DFT results

r²SCAN gives an unsupported nanowire of diameter 0.64 nm with its axis along [110], made of cubic AlMo₃ [Pm3̄n] (15-atom Al₄Mo₁₁ repeat unit, competing spin configuration, largest moment 0.05 μB, sum of moments 0.29 μB) an E − E(nonmagnetic) per 15-atom cell of -0.003 eV.